Calculated properties

r2SCAN with semicore states gives a Ga atom (bonded to 5 O at 1.86 to 2.03 Å) in a-InGaO (In:Ga = 1:5) (defect-free, quenched sample 8) (remark: such values missed their lab check; a learned potential made the glass; the sign means little, as η is near 1) a ⁷¹Ga QCC (C_Q) of -12.4 MHz.
LAK on r2SCAN geometries gives a Ga atom (bonded to 4 O at 1.79 to 1.89 Å) (the lower in coupling of 2 such) in amorphous Ga2O3 (defect-free, quenched sample 6) (remark: such values missed their lab check; a learned potential made the glass) a ⁷¹Ga QCC (C_Q) of -18.7 MHz.
r2SCAN gives a Ga atom (bonded to 4 O; 3.58 Å from the defect) at an O vacancy holding one H (charge -1; as H on metal; the missing O was bonded to 3 Ga and 1 Zn; nearest metals Ga at 1.6 Å, Ga at 1.7 Å, Ga at 2.3 Å, Zn at 2.6 Å and Ga at 3.4 Å) in a-GaZnO (Ga:Zn = 5:1) (remark: such values missed their lab check; a learned potential made the glass; metals trap two of the electrons) a ⁷¹Ga QCC (C_Q) of 20.6 MHz and a quadrupolar asymmetry parameter η$_{Q}$ of 0.32.
HSE06 on r2SCAN geometries predicts that a Ga atom (neighbours O at 1.86, 1.97, 2.04 and 2.09 Å; H at 1.60 Å; nearest metal Zn at 2.91 Å; 1.6 Å from the defect) at an O vacancy holding two H (charge 0; as two H on metals; the missing O was bonded to 2 Ga and 2 Zn; nearest metals Zn at 1.7 Å, Ga at 2.0 Å, Ga at 2.2 Å, Zn at 2.4 Å and Zn at 3.5 Å) in a-GaZnO (Ga:Zn = 2:1) (remark: such values missed their lab check; a learned potential made the glass) has a ⁷¹Ga QCC (C_Q) of -18.5 MHz and a quadrupolar asymmetry parameter η$_{Q}$ of 0.76.
r2SCAN gives a Ga atom (bonded to 4 O; 3.04 Å from the defect) at interstitial H (charge -1; as H on metal; nearest metals In at 1.8 Å, Ga at 2.5 Å, Ga at 2.8 Å, Ga at 2.9 Å and Ga at 3.0 Å) in amorphous In-Ga oxide (In:Ga = 2:1) (remark: such values missed their lab check; a learned potential made the glass; usually not the lowest form at this charge; includes a lasting rearrangement of the glass) a ⁷¹Ga QCC (C_Q) of 22.5 MHz and a quadrupolar asymmetry parameter η$_{Q}$ of 0.81.
LAK on r2SCAN geometries gives a Ga atom (bonded to 5 O at 1.83 to 2.04 Å) in amorphous indium gallium zinc oxide with an atomic ratio of In:Ga:Zn = 1:2:1 (defect-free, quenched sample 5) (remark: such values missed their lab check; a learned potential made the glass; the sign means little, as η is near 1) a ⁷¹Ga QCC (C_Q) of -9.7 MHz.
LAK on r2SCAN geometries predicts that a Ga atom (bonded to 4 O at 1.83 to 1.92 Å) (the lower in coupling of 2 such) in a-InGaO (In:Ga = 1:1) (defect-free, quenched sample 7) (remark: such values missed their lab check; a learned potential made the glass) has a ⁷¹Ga QCC (C_Q) of 16.2 MHz.
LAK on r2SCAN geometries gives a Ga atom (bonded to 4 O; 2.79 Å from the defect) at an O vacancy holding one H (charge +1; as H on metal; the missing O was bonded to 3 Ga; nearest metals Ga at 1.6 Å, Ga at 2.8 Å, Ga at 2.9 Å, In at 3.1 Å and Ga at 3.5 Å) in a-InGaO (In:Ga = 1:2) (remark: such values missed their lab check; a learned potential made the glass) a ⁷¹Ga QCC (C_Q) of 13.2 MHz.